Computed values

LiAgTa₂O₆ [No. 146]
functional: DFT (r2SCAN)
calculated band gap E_g: 2.7 eV

MgCdGeSiO6 [R3], +3% biaxial strain in the (0001) plane, other dimensions held
functional: DFT-PBEsol
hole conductivity effective mass (directional harmonic mean): 2.184 m₀
strain-induced change in total energy: 26.43 meV atom⁻¹
⟨σ_∥⟩ (tension positive): 13.54 GPa